α-cristobalite SiO2(101) with single silanols (one OH per surface Si) at 4.9 per nm², reaction O-Fe(acac)2* + H2O → O-Fe(OH)(acac)* + Hacac (co-reactant's ligand exchange; following O-H* + Fe(acac)3 → O-Fe(acac)2* + Hacac; the grafted Fe is bonded to one O of the surface), 1.63 nm² cell by transition-state theory on HSE06-D3(BJ)//r²SCAN+rVV10 (remark: r2SCAN+rVV10 missed its lab check on barriers; a higher saddle may lie on the way; a lower path may exist; the products lie above the transition state) -> log₁₀ of the first-order rate constant for reaction from the adsorbed state, in s⁻¹, at 300 °C 4.9, log₁₀ of the first-order rate constant for reaction from the adsorbed state, in s⁻¹, at 400 °C 6.0